{"formula": "the reaction RhO(chd)* → RhO* + chd* on Rh(100)", "case": "chd: 1,3-cyclohexadiene", "xc": "rev-vdW-DF2", "remark": "this method missed its lab check", "Ea from the adsorbed reactant [eV]": 0.44}
{"formula": "loss of one Cl atom from adsorbed Al(CH3)3Cl to the Ni(111) surface, leaving Al(CH3)3* and Cl*", "xc": "r²SCAN+rVV10//rev-vdW-DF2", "remark": "the same calculation in rev-vdW-DF2 missed its lab check; a bond is so stretched that an adsorbate may be little more than its pieces; further bonds break past the saddle", "Ea from the adsorbed reactant [eV]": 0.09}